* CaF2 (calcium difluoride) in Fm-3m, Zr_Ca: DD-RSH-CAM (remark: a further charge may be stable) most positive thermodynamically stable charge state 2 e, minimum stable charge state 0.00 e